r2SCAN+D3(BJ)-ATM run on tetragonal MgO (space group No. 136) finished: total (electronic + ionic) dielectric constant = 5.4 [experiment: MgO (periclase, Fm-3m): static permittivity 9.65 (at 1 MHz)]
PBEsol run on Zr2AlSi2 (space group Immm) finished: density of electronic states g(E) within roughly 0.2 eV on either side of the Fermi level = 0.436 states/eV per atom, isotropic shear modulus μ (Hill approximation) = 84.96 GPa, Young's modulus (Voigt–Reuss–Hill average) = 212.2 GPa, direction-averaged Drude plasma frequency = 4.182 eV, directionally averaged resistivity–mean free path product = 15.84 10⁻¹⁶ Ω m², ν_H = 0.249
HSE06 run on Sc2Si3Ge (space group R-3m), on the lattice of Sc2Al3Ge finished: calculated electronic band gap = 0.00 eV
PBEsol run on tetragonal Mn2CoZn (space group No. 99), under biaxial strain of +1.5% in the (100) plane (remark: doubtful) finished: lowest optical phonon frequency at Γ (imaginary shown as negative) = 160.0 cm-1